Simulation summary

r2SCAN meta-GGA predicts that NiAs-type MnSe (space group P63/mmc) (+3% biaxial strain in the (0001) plane) has a total magnetic moment per atom of 0.00 μ_B/atom.